Computed values

Co substituting for B in SrB2PtO6 in R-3 (1 in 8) was studied in r²SCAN (remark: doubtful: two programs disagree under PBEsol), where its total spin magnetic moment of the cell equals 4 Bohr magnetons and its largest atomic spin magnetic moment equals 2.826 Bohr magnetons.
Within LDA, a substitutional Se impurity at the Ni site in hexagonal perovskite BaNiO3 (site fraction 1/6) is found to have a total spin magnetic moment of the cell of 2 Bohr magnetons and a largest atomic spin magnetic moment of 0.617 Bohr magnetons.
Within r2SCAN+rVV10, a substitutional Mn impurity at the Nb site (site 1 of 2) in Nb3Ni5Sb5 in P1 (site fraction 1/6) (remark: doubtful: the moment doesn't fit the electron count, so bands are partly filled on this k-mesh) is found to have a total spin magnetic moment of the cell of 2.112 Bohr magnetons and a largest atomic spin magnetic moment of 3.783 Bohr magnetons.
A substitutional N impurity at the O site (site 2 of 2) in ReO2F3 in P2_1/c (site fraction 1/16) was studied in r2SCAN+rVV10, where its total spin magnetic moment of the cell equals 1 Bohr magnetons and its largest atomic spin magnetic moment equals 0.519 Bohr magnetons.
Within r²SCAN, a substitutional Sn impurity at the As site in In2Al2P3As in Fmm2 (site fraction 1/4) is found to have a total spin magnetic moment of the cell of 0.926 Bohr magnetons and a largest atomic spin magnetic moment of 0.146 Bohr magnetons.
Within PBEsol, a substitutional Cd impurity at the Ag site in K2AgSb in Cmcm (site fraction 1/8) (remark: doubtful) is found to have a total spin magnetic moment of the cell of 0.243 Bohr magnetons and a largest atomic spin magnetic moment of 0.015 Bohr magnetons.
Within r²SCAN, a substitutional Sb impurity at the Hf site in HfZrO4 in I4_1md (site fraction 1/4) is found to have a total spin magnetic moment of the cell of 1 Bohr magnetons and a largest atomic spin magnetic moment of 0.197 Bohr magnetons.
Within PBEsol, a neutral As vacancy (site 2 of 2) in Ga6P3As2Sb in Pm (24-atom cell) (remark: doubtful) is found to have a total spin magnetic moment of the cell of 0.439 Bohr magnetons and a largest atomic spin magnetic moment of 0.036 Bohr magnetons.
A neutral Ge vacancy in AgRhGeS4 in Imma (simulation box of 28 atoms) was studied in r²SCAN (remark: doubtful: the moment doesn't fit the electron count, so bands are partly filled on this k-mesh), where its total spin magnetic moment of the cell equals 2.167 Bohr magnetons and its largest atomic spin magnetic moment equals 0.419 Bohr magnetons.
Within r2SCAN+D4, O substituting for F in Hg3S2F2 in I213 (12.5% O) is found to have a total spin magnetic moment of the cell of 1 Bohr magnetons and a largest atomic spin magnetic moment of 0.587 Bohr magnetons.
CaMn2I6 in C2/m was studied in rVV10, where its total spin magnetic moment of the cell equals 30 Bohr magnetons and its largest atomic spin magnetic moment equals 4.533 Bohr magnetons.
A substitutional K impurity at the Ta site in M-type GdTaO4 (site fraction 1/8) was studied in PBEsol, where its total spin magnetic moment of the cell equals 52 Bohr magnetons and its largest atomic spin magnetic moment equals 6.863 Bohr magnetons.
Within SCAN, a substitutional Br impurity at the O site in spinel Mg2GeO4 (site fraction 1/32) is found to have a total spin magnetic moment of the cell of 1 Bohr magnetons and a largest atomic spin magnetic moment of 0.283 Bohr magnetons.
Within mBJ, a substitutional Au impurity at the Zr site (8-fold site) in Zr3GeO8 in I-42m (site fraction 1/6) is found to have a total spin magnetic moment of the cell of 1 Bohr magnetons and a largest atomic spin magnetic moment of 0.341 Bohr magnetons.
Within r2SCAN+D4, a substitutional O impurity at the P site (next to 3 Ca and 4 Zn) in Ca2Zn2P3 in P-1 (site fraction 1/12) (remark: doubtful: the moment doesn't fit the electron count, so bands are partly filled on this k-mesh) is found to have a total spin magnetic moment of the cell of 0.725 Bohr magnetons and a largest atomic spin magnetic moment of 0.063 Bohr magnetons.
A substitutional O impurity at the N site in NaTaN2 in I-42d (site fraction 1/16) was studied in r2SCAN+D3(BJ) (remark: doubtful: the moment doesn't fit the electron count, so bands are partly filled on this k-mesh), where its total spin magnetic moment of the cell equals 0.532 Bohr magnetons and its largest atomic spin magnetic moment equals 0.038 Bohr magnetons.
A substitutional Ti impurity at the Sc site (site 2 of 3) in Sc3In2AlN6 in Pmm2 (site fraction 1/12) was studied in r²SCAN (remark: doubtful: the moment doesn't fit the electron count, so bands are partly filled on this k-mesh), where its total spin magnetic moment of the cell equals 0.704 Bohr magnetons and its largest atomic spin magnetic moment equals 0.293 Bohr magnetons.
Hg substituting for In (site 2 of 2) in CaIn2TiO6 in R3 (1 in 14) was studied in r²SCAN, where its total spin magnetic moment of the cell equals 1 Bohr magnetons and its largest atomic spin magnetic moment equals 0.167 Bohr magnetons.
A substitutional B impurity at the Ge site in GeO2 in Ima2 (site fraction 1/12) was studied in LDA, where its total spin magnetic moment of the cell equals 1 Bohr magnetons and its largest atomic spin magnetic moment equals 0.513 Bohr magnetons.
Within TASK, a neutral Mn interstitial in Cs2MnCl6 in Fm-3m (simulation box of 36 atoms) is found to have a total spin magnetic moment of the cell of 19 Bohr magnetons and a largest atomic spin magnetic moment of 4.226 Bohr magnetons.
Within r²SCAN, a substitutional Ag impurity at the Ca site in β-Ca3N2 (site fraction 1/18) is found to have a total spin magnetic moment of the cell of 1 Bohr magnetons and a largest atomic spin magnetic moment of 0.222 Bohr magnetons.
Within mTASK, Mn substituting for Ta in Ta2O5 in Pmmn (25% Mn) is found to have a total spin magnetic moment of the cell of 2 Bohr magnetons and a largest atomic spin magnetic moment of 3.139 Bohr magnetons.
Within BEEF-vdW, a neutral Br vacancy in a sheet of YFBr2 (36-atom cell) is found to have a total spin magnetic moment of the cell of 1 Bohr magnetons and a largest atomic spin magnetic moment of 0.344 Bohr magnetons.
A neutral As interstitial in In2Al3PAs4 in P1 (30-atom cell) was studied in r²SCAN (remark: doubtful), where its total spin magnetic moment of the cell equals 0.500 Bohr magnetons and its largest atomic spin magnetic moment equals 0.098 Bohr magnetons.